DFT results

unpassivated (110) face of rutile-structured SnO2, ordered monolayer of the sulfonic acid C4H10O3S (R-SO3H → RSO3* + H*, R = butyl, H* on a surface anion), 3.11 molecules/nm², 2 per cell / rev-vdW-DF2 (remark: this kind of calculation missed its lab check; sensitive to the slab's thickness; such changes were mostly too negative) / change in work function on coating (the step in the vacuum level, with no band bending) -1.47 eV
clean nickel (111) surface, ordered monolayer of the amine C4H11N (R-NH2 → RNH2*, R = butyl), 5.5 molecules/nm², 2 per cell / BEEF-vdW on rev-vdW-DF2 geometries (remark: this kind of calculation missed its lab check; such changes were mostly too negative) / change in work function on coating -3.29 eV